Simulation summary

At the PBEsol ΔSCF on r2SCAN+rVV10 geometries level, a surface Cu atom (bonded to 9 Cu, and to Al of the adsorbate; level with the adsorbate-free surface's top heavy atom) beside intact adsorbed AlH3(NEtMe2) on clean (111) surface of copper (areal coverage of 1.14 per square nanometer) (remark: its lab check passed, but had no case like this; at best metastable, as a reacted form is lower) shows a Cu 2p3/2 BE (vs. EF, one-point calibration to experiment) of 932.70 eV and a Cu 2p3/2 chemical shift referenced to the substrate's own Cu 2p3/2 line of -0.11 eV.